[hybrid DFT (HSE06)] Si vacancy with added H near the interface of SiO2 on the polar faces of 4H-SiC, 3.2 Å inside 4H-SiC from interface 1, SiO2/4H-SiC on the (0001) Si face (remark: one site in one model; a metastable level; the defect moves or rebonds away from this site; a broken-symmetry spin state; this method missed its lab check): transition level above valence band of 4H-SiC (+1/0) = 1.59 eV